Within r2SCAN, Ca$_{12}$Sr [I4/mmm] is found to have a mean Bader atomic volume of strontium of 33.4 Å3 and a mean Bader atomic volume of calcium of 38.6 Å3.
NaYP2S6 [P-1] was studied in r2SCAN, where its mean Bader atomic volume of sodium equals 10.3 Å3, its mean Bader atomic volume of yttrium equals 14.8 Å3, its mean Bader atomic volume of phosphorus equals 10.6 Å3 and its mean Bader atomic volume of sulfur equals 30.2 Å3.
Within r2SCAN, Ir$_{5}$CoHf$_{6}$ [P2/m] is found to have a mean Bader atomic volume of hafnium of 12.6 Å3, a mean Bader atomic volume of cobalt of 15.8 Å3 and a mean Bader atomic volume of iridium of 23.0 Å3.
HAs$_{2}$PO$_{6}$ [P2$_{1}$/c] was studied in r2SCAN+rVV10, where its mean Bader atomic volume of hydrogen equals 1.8 Å3, its mean Bader atomic volume of arsenic equals 16.5 Å3, its mean Bader atomic volume of phosphorus equals 2.8 Å3 and its mean Bader atomic volume of oxygen equals 15.5 Å3.
CaSi [Cmcm] was studied in r2SCAN, where its mean Bader atomic volume of calcium equals 15.1 Å3 and its mean Bader atomic volume of silicon equals 32.4 Å3.
CuTaTe3 [Pnma] was studied in r2SCAN+rVV10, where its mean Bader atomic volume of copper equals 15.1 Å3, its mean Bader atomic volume of tantalum equals 15.5 Å3 and its mean Bader atomic volume of tellurium equals 33.5 Å3.
Within r2SCAN+rVV10, C$_{8}$H$_{8}$ClIO [P2$_{1}$/c] is found to have a mean Bader atomic volume of carbon of 10.1 Å3, a mean Bader atomic volume of hydrogen of 5.5 Å3, a mean Bader atomic volume of oxygen of 14.9 Å3, a mean Bader atomic volume of iodine of 44.0 Å3 and a mean Bader atomic volume of chlorine of 30.2 Å3.
Within r2SCAN, Hg$_{3}$FrF$_{9}$ [P6/mmm] is found to have a mean Bader atomic volume of francium of 45.1 Å3, a mean Bader atomic volume of mercury of 16.5 Å3 and a mean Bader atomic volume of fluorine of 16.6 Å3.
Within r2SCAN, GaInAu$_{2}$Sr [I-4m2] is found to have a mean Bader atomic volume of strontium of 19.7 Å3, a mean Bader atomic volume of gold of 28.6 Å3, a mean Bader atomic volume of indium of 21.0 Å3 and a mean Bader atomic volume of gallium of 18.7 Å3.
SrNi2P [R-3m] was studied in r2SCAN, where its mean Bader atomic volume of strontium equals 19.4 Å3, its mean Bader atomic volume of nickel equals 15.0 Å3 and its mean Bader atomic volume of phosphorus equals 19.9 Å3.
Within r2SCAN+U, MnMg$_{3}$O$_{4}$ [Pm-3m] is found to have a mean Bader atomic volume of magnesium of 4.6 Å3, a mean Bader atomic volume of manganese of 8.9 Å3 and a mean Bader atomic volume of oxygen of 14.0 Å3.
Within r2SCAN, WAs$_{2}$ [C2/m] is found to have a mean Bader atomic volume of tungsten of 14.7 Å3 and a mean Bader atomic volume of arsenic of 18.2 Å3.
PdY$_{4}$TeSe$_{2}$ [P2/m] was studied in r2SCAN+rVV10, where its mean Bader atomic volume of yttrium equals 16.3 Å3, its mean Bader atomic volume of palladium equals 34.1 Å3, its mean Bader atomic volume of tellurium equals 38.0 Å3 and its mean Bader atomic volume of selenium equals 32.3 Å3.
Nb$_{4}$C$_{2}$AsP [P-6m2] was studied in r2SCAN, where its mean Bader atomic volume of niobium equals 12.3 Å3, its mean Bader atomic volume of carbon equals 11.9 Å3, its mean Bader atomic volume of arsenic equals 20.4 Å3 and its mean Bader atomic volume of phosphorus equals 18.8 Å3.
Within r2SCAN, BaCdP4O12 [P21/c] is found to have a mean Bader atomic volume of barium of 24.5 Å3, a mean Bader atomic volume of cadmium of 15.1 Å3, a mean Bader atomic volume of phosphorus of 2.9 Å3 and a mean Bader atomic volume of oxygen of 16.4 Å3.
Within r2SCAN+rVV10, SmTl$_{9}$Te$_{6}$ [I4/m] is found to have a mean Bader atomic volume of thallium of 29.3 Å3, a mean Bader atomic volume of samarium of 20.2 Å3 and a mean Bader atomic volume of tellurium of 39.6 Å3.
Pt$_{3}$Rh$_{3}$W$_{2}$ [Pm] was studied in r2SCAN, where its mean Bader atomic volume of tungsten equals 12.8 Å3, its mean Bader atomic volume of rhodium equals 14.2 Å3 and its mean Bader atomic volume of platinum equals 16.3 Å3.
Within r2SCAN+rVV10, SrCmI4 [C2/c] is found to have a mean Bader atomic volume of strontium of 20.6 Å3, a mean Bader volume per curium atom of 22.6 Å3 and a mean Bader atomic volume of iodine of 45.0 Å3.
Within r2SCAN, Ag$_{5}$CuCa$_{6}$ [Cmmm] is found to have a mean Bader atomic volume of calcium of 15.1 Å3, a mean Bader atomic volume of copper of 31.4 Å3 and a mean Bader atomic volume of silver of 34.6 Å3.
Within r2SCAN, Bi$_{2}$GdLi$_{2}$Na [P-3m1] is found to have a mean Bader atomic volume of sodium of 9.7 Å3, a mean Bader atomic volume of lithium of 4.0 Å3, a mean Bader atomic volume of gadolinium of 21.1 Å3 and a mean Bader atomic volume of bismuth of 54.0 Å3.
Within r2SCAN, Cu$_{3}$Pd$_{4}$Sb [Pmma] is found to have a mean Bader atomic volume of palladium of 16.0 Å3, a mean Bader atomic volume of copper of 11.5 Å3 and a mean Bader atomic volume of antimony of 16.3 Å3.
Within r2SCAN+rVV10, C4H6CuN6Na2O4 [P2/c] is found to have a mean Bader atomic volume of sodium of 8.6 Å3, a mean Bader atomic volume of copper of 11.6 Å3, a mean Bader atomic volume of carbon of 7.3 Å3, a mean Bader atomic volume of oxygen of 15.5 Å3, a mean Bader atomic volume of nitrogen of 14.4 Å3 and a mean Bader atomic volume of hydrogen of 6.3 Å3.
V2Pd2Pt [Cmmm] was studied in r2SCAN, where its mean Bader atomic volume of vanadium equals 10.0 Å3, its mean Bader atomic volume of palladium equals 17.4 Å3 and its mean Bader atomic volume of platinum equals 18.7 Å3.
Al$_{2}$ZnCuPt$_{4}$ [R-3m] was studied in r2SCAN, where its mean Bader atomic volume of platinum equals 20.6 Å3, its mean Bader atomic volume of copper equals 10.1 Å3, its mean Bader atomic volume of zinc equals 9.7 Å3 and its mean Bader atomic volume of aluminum equals 4.9 Å3.